Simulation summary

Task: estimate the DFT (PBEsol) result for a substitutional In impurity (InC) in diamond (C) (charge +1, 2 unpaired electrons) (remark: rough, as its spin state depends on the k-points).
Answer: d_NN(In–C) 1.87 angstrom, k_stretch(In–C) for the nearest C 31.3 eV/Å², distance from In to each of its 2nd to 4th closest C neighbours 1.92 angstrom and In–C stretching force constant for the 2nd to 4th nearest C atoms 23.3 eV/Å²